Simulation summary

crystal  space group  case  method  result
rhombohedral Co<sub>2</sub>Ga<sub>2</sub>GeSb(11-23) slab  R3m  no spin  r²SCAN  E<sub>surf</sub> 0.97 J/m^2
tetragonal CuPb<sub>2</sub>Bi<sub>2</sub>  P4bm  -  r²SCAN  ΔE<sub>f</sub> 0.11 eV per atom